DFT results

With GGA-PBE, we obtain for ordered Sc₀.₈₇₅In₀.₁₂₅N (space group No. 65) an atomic volume of 11.7 Å^3/atom.